Simulation summary

Formula; Theory; Result
the gas-phase insertion TaF5 + SiF2 → Ta(SiF3)F4; ωB97X-D3(BJ); "Hirshfeld (stockholder) charge of tantalum in the product 0.88 e; Hirshfeld (stockholder) charge of silicon in the product 0.45 e"
bimolecular gas-phase addition [Ta((CH3)3CN)(N(CH3)2)3] + CH3OH → [Ta((CH3)3CNH)(N(CH3)2)3(CH3O)]; ωB97X-D3(BJ); Hirshfeld (stockholder) charge of tantalum in the product 0.75 e